Calculated properties

Pm-3m LuPd(111) deposited on P63mc AlN(11-20), lattice match 2 / r2SCAN+rVV10 (remark: this method failed a lab check: work of separation) / work of separation 2.17 J/m²
orthorhombic Ta6CN2 (#60) / r2SCAN+rVV10 / formation energy -0.96 eV per atom
P42/mnm SnO2(100)/P42/mnm CoF2(100) heterojunction / r2SCAN+rVV10 with HSE06 band edges / valence offset (film less substrate) -1.08 eV / conduction offset (film less substrate) -3.20 eV
Pnma LaScO3(001) on F-43m InP(110) / r2SCAN+rVV10 / work of separation 1.32 J/m² / shortest distance across 2.15 Å / interface dipole -1.58 eV
GaAs–InxAl1−xP (x = 0.5) heterointerface grown on In0.5Al0.5P(001) / HSE06 with spin–orbit coupling / electron barrier from the first layer into the second 0.158 eV / hole barrier from the first layer into the second 0.783 eV / calculated first layer's gap 1.25 eV / calculated second layer's gap 2.19 eV [measured: the interface of GaAs with In0.5Al0.5P: conduction band offset = 0.31 eV (In0.5Al0.5P's edge is the higher), valence band offset = 0.62 eV (GaAs's edge is the higher)]
MoO3 on WSi2N4 / HSE06 with r2SCAN's spin-orbit shift (remark: unreliable, as it has next to no gap) / calculated lower sheet's gap 2.73 eV / calculated upper sheet's gap 3.04 eV
P-3m1 MgCl2(0001) deposited on Fm-3m SrF2(111) / r2SCAN+rVV10 / work of separation 0.183 J/m² / shortest distance across 3.07 Å / interface dipole -0.175 eV
Im-3m Mo(110) deposited on I41/amd ZrSiO4(110) / r2SCAN+rVV10 / shortest distance across 2.08 Å / interface dipole 0.0879 eV